First-principles data

## luzonite Ga3AlAs4 (P-43m), Re on Ga's site, an ordered alloy
r2SCAN results
Bader charge on Re for defect charge state q = +2: 0.58 e
Bader charge on Re for defect charge state q = +1: 0.51 e
Bader charge on Re for defect charge state q = 0: 0.42 e
Bader charge on Re for defect charge state q = -1: 0.32 e

## rhombohedral Bi2Te3 (R-3m), Re on Bi's site
r2SCAN+rVV10 results
Bader charge on Re for defect charge state q = +1: 0.60 e
Bader charge on Re for defect charge state q = 0: 0.48 e